Simulation summary

Compound	Symmetry	System	Theory	Remark	Result
zinc-blende InP	F-43m	Co on In's site, in its lowest form at each charge	HSE06	-	E$_f$(strained) − E$_f$(unstrained) for q = -1 at E$_F$ = E$_{VBM}$, hydrostatic ΔV/V$_0$ = -1.5% -93 meV; E$_f$(strained) − E$_f$(unstrained) for q = -1 at E$_F$ = E$_{VBM}$, hydrostatic ΔV/V$_0$ = +1.5% 87 meV; strain-induced shift in formation energy under -2% in-plane biaxial strain on (001), q = -1, E$_F$ = E$_{VBM}$ -194 meV; strain-induced shift in formation energy under +2% in-plane biaxial strain on (001), q = -1, E$_F$ = E$_{VBM}$ -22 meV; formation energy relative to the unstrained crystal at -1% strain under [110] uniaxial stress, charge -1, Fermi energy at the valence band edge -80 meV; formation energy relative to the unstrained crystal at +1% strain under [110] uniaxial stress, charge -1, Fermi energy at the valence band edge -5 meV
α-alumina	-	oxygen–hafnium defect pair (O$_\text{i}$–Hf$_\text{Al}$), most stable configuration of each charge state	HSE06	not checked against measurements	E$_f$(strained) − E$_f$(unstrained) for q = +1 at E$_F$ = E$_{VBM}$, hydrostatic ΔV/V$_0$ = -1.5% 473 meV; E$_f$(strained) − E$_f$(unstrained) for q = +1 at E$_F$ = E$_{VBM}$, hydrostatic ΔV/V$_0$ = +1.5% -458 meV; strain-induced shift in formation energy under -2% in-plane biaxial strain on (001), q = +1, E$_F$ = E$_{VBM}$ 1163 meV; strain-induced shift in formation energy under +2% in-plane biaxial strain on (001), q = +1, E$_F$ = E$_{VBM}$ -867 meV; strain-induced shift in formation energy for the lowest-energy defect orientation, uniaxial stress along [100], -1% strain, q = +1, E$_F$ = E$_{VBM}$ 83 meV; strain-induced shift in formation energy for the lowest-energy defect orientation, uniaxial stress along [100], +1% strain, q = +1, E$_F$ = E$_{VBM}$ -289 meV
4H-silicon carbide	-	phosphorus–chlorine defect pair (P$_\text{C}$–Cl$_\text{C}$), most stable configuration of each charge state	HSE06	not checked against measurements	ΔE^f (q = 0, hydrostatic, ΔV/V$_0$ = -1.5%) 568 meV; ΔE^f (q = 0, hydrostatic, ΔV/V$_0$ = +1.5%) -558 meV; strain-induced shift in formation energy under -2% in-plane biaxial strain on (001), charge state q = 0 1342 meV; strain-induced shift in formation energy under +2% in-plane biaxial strain on (001), charge state q = 0 -1390 meV; formation energy at -1% strain under [100] uniaxial stress relative to the unstrained crystal, charge state 0, energetically most favourable orientation 221 meV; formation energy at +1% strain under [100] uniaxial stress relative to the unstrained crystal, charge state 0, energetically most favourable orientation -304 meV
gallium arsenide (GaAs)	-	zinc–gallium defect pair (Zn$_\text{Ga}$–Ga$_\text{As}$), most stable configuration of each charge state	HSE06	the spin is unsure	E$_f$(strained) − E$_f$(unstrained) for q = +1 at E$_F$ = E$_{VBM}$, hydrostatic ΔV/V$_0$ = -1.5% 69 meV; E$_f$(strained) − E$_f$(unstrained) for q = +1 at E$_F$ = E$_{VBM}$, hydrostatic ΔV/V$_0$ = +1.5% -74 meV; strain-induced shift in formation energy for the lowest-energy defect orientation, uniaxial stress along [110], -1% strain, q = +1, E$_F$ = E$_{VBM}$ 62 meV; strain-induced shift in formation energy for the lowest-energy defect orientation, uniaxial stress along [110], +1% strain, q = +1, E$_F$ = E$_{VBM}$ -11 meV